Computed values

A (10-10) slab of SrGa5 (P6/mmm, hexagonal) (film thickness 11.8 Å) was studied in GGA-PBEsol, where its surface energy per unit area equals 0.91 J m-2.

A (100) slab of LaIrPtSi2 (P4/nmm, tetragonal) (film thickness 8.4 Å) was studied in r²SCAN, where its surface energy per unit area equals 1.61 J m-2.

The (11-20) surface of GaAlP2 (R-3m) (9.6 Å film) was studied in HSE06, where its surface energy per unit area equals 0.96 J m-2.

A (11-20) slab of V3CoNi2Si3 (P3m1, trigonal) (film thickness 5.6 Å) was studied in r²SCAN, where its surface energy per unit area equals 1.68 J m-2.